Calculated properties

CsNaMgSe2 (space group I-4m2) by PET-OMAD-S (machine-learned potential) → volume 29.6 Å³ per atom